Computed values

amorphous SiO2 surface with an OH density of 4.1 nm⁻², reaction O-H* + Hf(MeCp)2Me2 → O-Hf(MeCp)2Me* + CH4 (Hf(MeCp)2Me2 = dimethylbis(methylcyclopentadienyl)hafnium) at a full inhibitor layer of (dimethylamino)trimethylsilane (bound by SiMe3(NMe2) + H* → SiC3H9* + C2H7N; 2.8 per nm²), 10 Pa gas pressure, 1.45 nm² cell by transition-state theory on r2SCAN+rVV10 (remark: not checked against measurements; a spectator ligand has slipped on or left its metal; from a constrained structure, not a true saddle; one patch of a glass that a learned potential made; the slab has a lower form; with estimated vibrations) → log10 of the net rate per site in s⁻¹, ignoring competing reactions (150 °C) -23.1, log10 of the net rate per site in s⁻¹, ignoring competing reactions (250 °C) -19.2, log10 of the net rate per site in s⁻¹, ignoring competing reactions (350 °C) -16.5
LaScO3 (perovskite), stress-free Pnma structure by r2SCAN+rVV10 (remark: not checked against measurements) → mean bond length of La 2.518 Å, effective coordination number of La 6.6, mean bond length of Sc 2.098 Å, effective coordination number of Sc 6
LiCaSi2 (Pnma), r2SCAN structure, axes b < a < c by HSE06 + Boltzmann transport with a constant mean free path (remark: the same calculation in r2SCAN missed its lab check; so anisotropic that a polycrystal's value can lie far from the mean) → apparent carrier density from the size of the mean Hall coefficient at 295 K 1.02 ×10²² cm⁻³, Hall mobility at 295 K per nm of mean free path 2.19 cm²/(V s)
the reaction SiH3Cl* → SiH3* + Cl* on Si-terminated C54-TiSi2(111) precovered with 10.3 Cl per nm², 1.36 nm² cell by harmonic transition-state theory on RPBE//rev-vdW-DF2 (remark: the surface itself rearranges; the layer rearranges into a lower form than its reference; the layer has a lower arrangement that the search missed; the barrier may be too high, as the path starts above the reactants' lowest state; counts from the reactant's rearranged layer; the top may be too high, as its layer is in a higher form than the reactant's; may include a further rebuilding of the surface; the reactant is unbound in this method, so this means little) → log10 of the forward rate constant in s⁻¹ (200 °C) -23.6, log10 of the forward rate constant in s⁻¹ (300 °C) -17.7, log10 of the forward rate constant in s⁻¹ (400 °C) -13.5